DFT results

[HSE06 hybrid DFT] zinc-blende GaAs [F-43m], Si on Ga's site next to a vacancy of As, charge +1, spin 1/2, about Cs symmetry, nucleus: As with 1 Si at 2.39 Å and 3 Ga at 2.48 to 2.49 Å, 2.39 Å from the atom with the most spin, mean of 2 alike (remark: this charge is never the stable one; the isotropic part lacks core polarization; in a test radical the isotropic part was over 25% off the all-electron value): ⁷⁵As hyperfine principal component A1 (ordered by increasing magnitude) = 17.6 MHz, ⁷⁵As hyperfine principal component A2 (ordered by magnitude) = 23.1 MHz, ⁷⁵As principal hyperfine coupling constant of largest magnitude = 78.5 MHz
[HSE06 hybrid DFT] 4H-SiC [P63mc], As on Si's site next to Be on Si's site, 4H polytype, charge 0, spin 1/2, on the hexagonal site of Si and the quasi-cubic site of Si, about C1 symmetry, nucleus: As with 4 C at 1.89 to 1.94 Å, part of the defect, 4.51 Å from the atom with the most spin (remark: the isotropic part lacks core polarization; in a test radical the isotropic part was over 25% off the all-electron value): ⁷⁵As hyperfine principal component A1 (ordered by increasing magnitude) = -0.89 MHz, ⁷⁵As hyperfine principal component A2 (ordered by magnitude) = -0.90 MHz, ⁷⁵As principal hyperfine coupling constant of largest magnitude = 3.05 MHz